compound	symmetry	case	method	result
trigonal Ga5AlN6	#156	-	DFT (PBE)	lattice parameter a 3.203 Å; lattice constant c 15.63 Å
Ga4AsPSb2	Pm	Se substituting for P, 1 in 4	DFT (r2SCAN)	lattice parameter a 6.786 Å; b 4.196 Å; lattice constant c 7.126 Å; ⟨d⟩ from the doped site to its 4 NNs 2.589 Å; relative variation of the volume per atom 1.677 %